First-principles data

At the CHGNet 0.3.0 (machine-learned potential) level, V₂MoO₆ in P3̄1m (+3.6% equibiaxial strain in (0001)) shows an atomic volume of 11.0 A^3/atom.

At the r2SCAN level, TaTiSi₄ in P2/c shows an atomic volume of 14.2 A^3/atom.

At the PBEsol level, RhMoO5 in Amm2 (at 2 GPa) shows an atomic volume of 12.6 A^3/atom.

At the PBEsol level, Cd₃Al₂S₅Se in R3 shows an atomic volume of 24.2 A^3/atom.

At the r2SCAN level, Cr₆GaGe in Pm3̄ (+2.4% equibiaxial strain in (001)) shows an atomic volume of 12.1 A^3/atom.

At the PBEsol level, Na₂ScRuO₆ in I4/mmm shows an atomic volume of 12.0 A^3/atom.

At the PBEsol level, Y₂TaNbN₄O₂ in Pm shows an atomic volume of 12.8 A^3/atom.

At the r2SCAN level, Pd2PtZn2O8 in C2/m shows an atomic volume of 11.4 A^3/atom.